{"compound": "O2Rh", "system": "freestanding sheet, constrained to the PtO2 lattice", "method": "PBEsol", "mean nearest-neighbor separation [angstrom]": 2.004, "thickness between the outermost atoms [angstrom]": 1.768, "average nearest-neighbor distance at the 6-coordinate Rh site [angstrom]": 2.004}